First-principles data

Crystal	Symmetry	Case	Theory	Result
ordered In0.5Ga0.25Al0.25As	Cm, monoclinic	cell parameters taken from In2GaAlSb4	r²SCAN	⟨dNN⟩ 2.687 Å; average As-site bond length (4 nearest neighbors) 2.753 Å
LaLuCu2O2Se2	P4mm	+2% biaxial strain in the (100) plane, other dimensions held	r²SCAN	⟨dNN⟩ 2.384 Å; shortest Lu–X distance (X in the first shell) 2.206 Å; largest Lu–ligand distance in the first coordination shell 2.234 Å